WMoSe3Te in P3m1, Ta substituting for W, 1 in 4 | rev-vdW-DF2 | substitution energy: -0.56 eV
SiGe in P1, Mg substitutional on Si (MgSi) (site 3 of 4), site fraction 1/16 | AM05 | substitution energy: 1.62 eV
TaNb3O8 in Cmmm, N substitutional on O (NO) (site 2 of 3), site fraction 1/16 | DFT (PBE) | substitution energy: 2.50 eV
Si2CGe in R3m, Al substitutional on Si (AlSi) (3-fold site), site fraction 1/14 | PET-OMat-S (machine-learned potential) | substitution energy: -1.50 eV
Li5CuCl6 in P3m1, Cd substitutional on Li (CdLi) (site 2 of 5), site fraction 1/15 | DFT-LDA (remark: doubtful: it includes the strain energy of another functional's geometry) | substitution energy: 3.93 eV
AgAlSSe in R3m, Sb substituting for Se, under +3% of biaxial strain in the (0001) plane (on the ordered crystal's own axes), 1 in 7 | DFT (PBEsol) | substitution energy: 1.07 eV
HfZrTi2O8 in P2, Ta substitutional on Ti (TaTi) (site 2 of 2), site fraction 1/4 | revPBE (remark: doubtful: it includes the strain energy of another functional's geometry) | substitution energy: 1.36 eV
WMoSe4 in P-3m1, Sc substitutional on W (ScW), site fraction 1/6 | DFT-LDA (remark: doubtful: it includes the strain energy of another functional's geometry) | substitution energy: -0.37 eV
Sr2Sc2CAs2 in P-6m2, P substitutional on C (PC), site fraction 1/4 | DFT-LDA (remark: doubtful: it includes the strain energy of another functional's geometry) | substitution energy: -3.27 eV
AgSn2 in Fm-3m, In substitutional on Sn (InSn), site fraction 1/16 | DFT (PBEsol) | substitution energy: -0.06 eV
zirconium titanate in C2/m, N substitutional on O (NO) (site 1 of 4), site fraction 1/24 | DFT (PBEsol) | substitution energy: 5.25 eV
WMoSe2Te2 in P3m1, Bi substitutional on W (BiW), +2.25% biaxial strain in the (0001) plane, 1/4 doping | PET-OMAD-S (machine-learned potential) (remark: doubtful: it includes the strain energy of another functional's geometry) | substitution energy: 3.00 eV